Calculated properties

| Formula | Space group | System | Method | Remark | (0/−2) charge transition level above the VBM [eV] | Pressure derivative of the (0/-2) level position above the valence-band maximum [meV/GPa] | Pressure coefficient of E_C − ε(0/-2) [meV/GPa] |
|---|---|---|---|---|---|---|---|
| polar orthorhombic HfO2 | Pca21 | Al at the Hf position next to Y at the Hf position (AlHf–YHf), ground-state structure at each charge state q | DD-r2SCAN | its two charges lie on unlike sites or axes; not checked against measurements | 1.77 | -5 | 16 |